[r²SCAN] Cs2SiH6 (space group Fm-3m), (110) surface, 5.9 Å film: calculated lowest direct band-gap energy E_dir = 2.898 eV